acetic acid adsorbed on amorphous SiO2 with 4.1 Si-CH3 per nm², coverage 0.69 per nm², reacted: C3H7O2 (with CH3 from the surface, on Si)
functional: rev-vdW-DF2//r²SCAN+rVV10
remark: not checked against measurements; one small patch, and a learned potential made the glass; other products may be lower
ΔE_ads, reactive, from the gas phase (exothermic < 0): -0.96 eV